DFT results

crystal, symmetry, case, functional, remark, result
orthorhombic MgSiN2, "Pna21, No. 33", "N-site vacancy, Wyck. 4a, frac. coords. 0.11 0.16 0.42", r2SCAN with HSE06 band edges, -, emission width at 300 K (hole capture at charge 0) 0.63 eV
tetragonal Ba3In2O6, "I4/mmm, No. 139", In-site Mg, r2SCAN with HSE06 band edges, further charges may be stable, emission width at 300 K (electron capture at charge 0) 0.54 eV
α-SrSiO3, "C2/c, No. 15", "O-site Cl, site (0.22, 0.41, 0.38), multiplicity 8, Wyckoff letter f", r2SCAN with HSE06 band edges, -, emission width at 300 K (hole capture at charge -1) 0.82 eV
3C-GaP, -, P-site vacancy, DD-RSH-CAM, further charges may be stable, emission width at 300 K (hole capture at charge 0) 0.33 eV
orthorhombic Mg3HgS4, "Pmn21, No. 31", Hg-site Li, r2SCAN with HSE06 band edges, -, emission width at 300 K (electron capture at charge 0) 0.53 eV
orthorhombic Ba2Y(CO3)2F3, "Pbcn, No. 60", "F-site S, on the 8d position, fractional coordinates 0.09, 0.15, 0.58", r2SCAN with HSE06 band edges, further charges may be stable, emission width at 300 K (electron capture at charge 0) 0.63 eV
trigonal KInBr3, "P-3, No. 147", "Br-site Te, 6g (0.09, 0.39, 0.12)", r2SCAN+rVV10 with HSE06 band edges, -, emission width at 300 K (electron capture at charge 0) 0.44 eV
pectolite (NaCa2Si3O8(OH)), -, "O-site N, lattice site 2i, frac. coords [0.23, 0.59, 0.6]", r2SCAN with HSE06 band edges, -, emission width at 300 K (electron capture at charge 0) 0.89 eV
orthorhombic MoO3, -, "O-site Cl, 4c site (0.23, 0.25, 0.03)", HSE06, further charges may be stable, emission width at 300 K (hole capture at charge 0) 0.60 eV
tetragonal MgSnSb2, "I-42d, No. 122", Sn on the Sb site, r2SCAN+rVV10 with HSE06 band edges, -, emission width at 300 K (electron capture at charge 0) 0.20 eV
Y3O4Br, Cmcm, "N on O's site, site 8f at 0 0.27 0.09", r2SCAN with HSE06 band edges, -, emission width at 300 K (electron capture at charge 0) 0.59 eV
monoclinic K2ZrGe2O7, "C2/c, No. 15", Ge-site Sb, r2SCAN with HSE06 band edges, further charges may be stable, emission width at 300 K (hole capture at charge -1) 0.74 eV
tetragonal Hf3SiO8, "I-42m, No. 121", native O interstitial, r2SCAN with HSE06 band edges, -, emission width at 300 K (electron capture at charge +1) 0.81 eV
Sr2ScTaO6, P21/c, "N on O's site, site 4e at 0.32 0.23 0.03", r2SCAN with HSE06 band edges, further charges may be stable, emission width at 300 K (electron capture at charge 0) 0.70 eV
monoclinic AgSbS2, "C2/c, No. 15", native Sb interstitial, r2SCAN with HSE06 band edges, further charges may be stable, emission width at 300 K (hole capture at charge 0) 0.36 eV
orthorhombic HfO2, "Pca21, No. 29", Hf-site Pd, HSE06, -, emission width at 300 K (electron capture at charge -1) 0.70 eV